Formula, Symmetry, Functional, Density [g/cm³], Mean distance to the nearest neighbour [Å], Lattice constant a [Å], Lattice constant b [Å], Lattice constant c [Å], Mean distance from the H site to its 3 nearest neighbours [Å]
NiMnH4, #65, PBE, 4.724, 1.677, 5.562, 5.581, 2.665, 1.710